Simulation summary

[DD-PBE0 on HSE06 geometries] HfO2 [Pca2_1], Hf-site W, charge 0, spin 1, about C1 symmetry, nucleus: Hf with 7 O at 2.03 to 2.25 Å, 3.48 Å from the atom with the most spin (remark: hardly checked against measurements for such a metal; the electron may be partly the host's own; the isotropic part lacks core polarization): ¹⁷⁷Hf Fermi contact hyperfine interaction = 7.05 MHz, axial part (A∥ − A_iso)/2 of the ¹⁷⁷Hf hyperfine tensor = 0.33 MHz